crystal & symmetry & method & result \\
\hline
CuF6Os & P-1 & r2SCAN+U & number of 3d electrons per copper atom in filled states 9.2; band center ε_3d − E_VBM of occupied Cu states -4.10 eV; number of 5d electrons per osmium atom in filled states 5.3; band center ε_5d − E_VBM of occupied Os states -4.25 eV; number of 2p electrons per fluorine atom in filled states 5.6; band center ε_2p − E_VBM of occupied F states -5.84 eV \\
As4Rb2Zn5 & Cmcm & r2SCAN & number of 4p electrons per arsenic atom in filled states 4.7; band center ε_4p − E_VBM of occupied As states -2.54 eV \\
Ag2Au2Sb & P4/mbm & r2SCAN & number of 4d electrons per silver atom in filled states 9.9; centre of gravity of the occupied Ag 4d states with respect to the Fermi energy -4.52 eV; number of 5d electrons per gold atom in filled states 9.8; centre of gravity of the occupied Au 5d states with respect to the Fermi energy -4.35 eV; number of 5s electrons per antimony atom in filled states 1.9; centre of gravity of the occupied Sb 5s states with respect to the Fermi energy -9.24 eV \\
AgIn3Sc2 & Pmm2 & r2SCAN & number of 3d electrons per scandium atom in filled states 1.9; centre of gravity of the occupied Sc 3d states with respect to the Fermi energy -1.45 eV; number of 4d electrons per silver atom in filled states 9.8; centre of gravity of the occupied Ag 4d states with respect to the Fermi energy -5.23 eV; number of 5s electrons per indium atom in filled states 1.1; centre of gravity of the occupied In 5s states with respect to the Fermi energy -6.14 eV \\
In4Te3Se & Pmn21 & r2SCAN+rVV10 & number of 5s electrons per indium atom in filled states 1.4; band center ε_5s − E_VBM of occupied In states -4.69 eV; number of 5p electrons per indium atom in filled states 1.4; number of 5s electrons per tellurium atom in filled states 1.7; band center ε_5s − E_VBM of occupied Te states -11.35 eV; number of 5p electrons per tellurium atom in filled states 4.3 \\
BrCdI2K & P21/m & r2SCAN+rVV10 & number of 4p electrons per bromine atom in filled states 5.7; band center ε_4p − E_VBM of occupied Br states -1.30 eV \\
RbUWO6 & Imma & r2SCAN+U & number of 5d electrons per tungsten atom in filled states 2.9; band center ε_5d − E_VBM of occupied W states -5.14 eV; number of 2p electrons per oxygen atom in filled states 4.8; band center ε_2p − E_VBM of occupied O states -3.11 eV \\
AgInMg2 & I4/mmm & r2SCAN & number of 4d electrons per silver atom in filled states 9.8; centre of gravity of the occupied Ag 4d states with respect to the Fermi energy -5.31 eV; number of 5s electrons per indium atom in filled states 1.6; centre of gravity of the occupied In 5s states with respect to the Fermi energy -5.86 eV; number of 5p electrons per indium atom in filled states 3.4; centre of gravity of the occupied In 5p states with respect to the Fermi energy -2.77 eV \\
Al2Co2Mn2PtRh & P-4m2 & r2SCAN & number of 5d electrons per platinum atom in filled states 9.0; centre of gravity of the occupied Pt 5d states with respect to the Fermi energy -4.23 eV; number of 3p electrons per aluminum atom in filled states 2.5; centre of gravity of the occupied Al 3p states with respect to the Fermi energy -3.69 eV \\
Cs2YF5 & P4/mmm & r2SCAN & number of 5p electrons per cesium atom in filled states 5.9; band center ε_5p − E_VBM of occupied Cs states -4.71 eV; number of 4d electrons per yttrium atom in filled states 1.0; band center ε_4d − E_VBM of occupied Y states -1.69 eV; number of 2p electrons per fluorine atom in filled states 5.7; band center ε_2p − E_VBM of occupied F states -0.77 eV \\
Br4Cs2O2Os & I4/mmm & r2SCAN+rVV10 & number of 4p electrons per bromine atom in filled states 5.4; band center ε_4p − E_VBM of occupied Br states -1.86 eV \\
Ti4GaPN2 & P-6m2 & r2SCAN & number of 3d electrons per titanium atom in filled states 2.7; centre of gravity of the occupied Ti 3d states with respect to the Fermi energy -2.88 eV; number of 4s electrons per gallium atom in filled states 1.2; centre of gravity of the occupied Ga 4s states with respect to the Fermi energy -6.36 eV; number of 4p electrons per gallium atom in filled states 2.3; centre of gravity of the occupied Ga 4p states with respect to the Fermi energy -2.88 eV \\
C17H15N2O2 & Cc & r2SCAN+rVV10 & number of 2p electrons per nitrogen atom in filled states 2.7; band center ε_2p − E_VBM of occupied N states -6.91 eV \\
F2K9O32Si12Sm3 & P-1 & r2SCAN & number of 3p electrons per potassium atom in filled states 6.0; band center ε_3p − E_VBM of occupied K states -11.22 eV; number of 5d electrons per samarium atom in filled states 1.2; band center ε_5d − E_VBM of occupied Sm states -2.33 eV; number of 3p electrons per silicon atom in filled states 0.9; band center ε_3p − E_VBM of occupied Si states -4.34 eV \\
Ce2O9Se3 & Pnma & r2SCAN+U & number of 2p electrons per oxygen atom in filled states 4.7; band center ε_2p − E_VBM of occupied O states -4.32 eV \\
AuSn5 & Cmmm & r2SCAN & number of 5d electrons per gold atom in filled states 9.6; centre of gravity of the occupied Au 5d states with respect to the Fermi energy -4.66 eV; number of 5s electrons per tin atom in filled states 1.7; centre of gravity of the occupied Sn 5s states with respect to the Fermi energy -6.61 eV; number of 5p electrons per tin atom in filled states 2.3; centre of gravity of the occupied Sn 5p states with respect to the Fermi energy -3.46 eV \\